{"formula": "parallel bilayer of boron phosphide on MoS2 in AbA Ab stacking", "case": "atomic planes listed from the bottom, A/B/C for anions, layers strained to share one in-plane unit cell", "xc": "DFT-LDA", "remark": "not checked against measurements", "energy relative to AbA Bc stacking [meV per unit cell]": 40.55, "interlayer spacing between the facing atomic planes [Å]": 3.491, "electrostatic potential step (vacuum above minus below) [mV]": 129.9}
{"formula": "a 5-layer stack of WSe2 in AbA BcB AbA BcB CaC stacking", "case": "sites lettered from the bottom, anions in capitals", "xc": "rev-vdW-DF2", "remark": "not checked against measurements", "valence band maximum relative to the vacuum above [eV]": -5.156, "conduction band minimum relative to the vacuum above [eV]": -4.096}
{"formula": "Ru_4/AlN(10-10) (clean surface)", "case": "lowest total energy among the structures sampled, no cluster-surface reaction", "xc": "HSE06+D3(BJ)//r2SCAN+rVV10", "remark": "the same calculation in r2SCAN+rVV10 missed its lab check; a larger cell may hold a lower, longer shape", "binding energy per atom against isolated adatoms (positive if bound) [eV]": 0.90, "binding energy per atom against free atoms (positive if bound) [eV]": 3.86, "energy to split into adsorbed clusters of 2 and 2 atoms [eV]": 0.53}
{"formula": "the aqueous cleavage of the Al-O bond of Al(OH)2(H2O)-OAl(OH)2(H2O) (a cluster model of Al2O3) by NH3", "case": "3 further explicit waters, etchant at 1 mol/L, a path on which the metal first binds the new group", "xc": "B3LYP-D4/C-PCM", "remark": "this method missed its lab check; the metal has fewer neighbors than in many solids, so may react far more easily than its film; the metal may hold too few waters; ωB97M-V's barriers on metals are below measured ones; forms with a further bridge, which can be much lower, were left out", "Gibbs energy rise at 25 °C (between the two points that set ωB97M-V's barrier) [kJ/mol]": 58.3}
{"formula": "gas-phase dissociation AlMe3(C2H4) → AlMe2(C2H4) + CH3", "xc": "PBE0-D3(BJ)//ωB97X-D3(BJ)", "remark": "not checked against measurements", "bond dissociation energy at 0 K [eV]": 2.47}
{"formula": "Ru(dmbd)(CO)3 adsorbed on Ru(0001) precovered with 0.6 dmbd per nm²", "case": "1.59 nm² cell, dmbd: 2,3-dimethylbutadiene", "xc": "RPBE//rev-vdW-DF2", "remark": "the same calculation in rev-vdW-DF2 missed its lab check on clean surfaces; a ligand is bound by another atom than usual; an adsorbed state may be short-lived", "change in adsorption energy from the clean surface (positive if weaker) [eV]": 0.11}
{"formula": "amorphous In-Ga mixed oxide with a molar In-to-Ga ratio of 1:1", "case": "O atom (bonded to 1 In and 2 Ga; 3.99 Å from the defect) at an O vacancy (charge 0; the missing O was bonded to 3 In; nearest metals In at 1.8 Å, In at 2.0 Å, In at 2.0 Å, Ga at 3.2 Å and In at 3.6 Å)", "xc": "HSE06 on r2SCAN geometries", "remark": "such values missed their lab check; a learned potential made the glass", "quadrupole coupling C_Q of ¹⁷O [MHz]": 6.33}
{"formula": "Pca21-phase HfO2 doped with 6.25% Gd and 3.12% Si (cation-site basis) and containing 1.56% compensating O vacancies (O-site basis)", "case": "σ = 0, Hf29Gd2SiO63 SQS (one configuration), monodomain, direction 1 = longest axis, direction 3 = +P defined from the fluorite structure", "xc": "HSE", "remark": "not checked against measurements", "elastic constant C44 [GPa]": 81, "elastic constant C55 [GPa]": 70, "elastic constant C66 [GPa]": 110}
{"formula": "amorphous SiO2 with 4.1 OH/nm²", "case": "band of the rock of CH3 bonded to C (mixed with the N-C stretch of CH2 bonded to C and N; the 3rd highest in wavenumber of 4 such; 2 modes per cell) at the reacting site after the step O-H* + Hf(NEtMe)4 → O-Hf(NEtMe)3* + HNEtMe, 1.5 nm² surface cell", "xc": "rev-vdW-DF2", "remark": "such values missed their lab check in r2SCAN+rVV10; one small patch, and a learned potential made the glass; the product may have lower forms", "harmonic wavenumber (intensity-weighted mean) [cm-1]": 867}
{"formula": "GaN", "case": "Ti atom occupying a Ga lattice site (TiGa), charge 0, spin 1/2, about Cs symmetry, nucleus: Ga with 4 N at 1.93 to 1.95 Å, 3.23 Å from the atom with the most spin, mean of 2 alike", "xc": "PBEsol on HSE06 geometries", "quadrupole coupling eQVzz/h of ⁶⁹Ga [MHz]": 2.11, "net spin on the atom (in its Voronoi cell) [electrons]": 0.008}
{"formula": "gaseous NbCl2", "case": "name: niobium dichloride", "xc": "ωB97M-V without VV10//ωB97X-D3(BJ)", "dipole moment [D]": 0.76}
{"formula": "gas-phase fragmentation [WOCl4(OH2)]⁺ → [WOCl4]⁺ + H2O", "xc": "ωB97M-V//ωB97X-D3(BJ)", "remark": "not checked against measurements", "dissociation energy at 0 K [eV]": 1.07}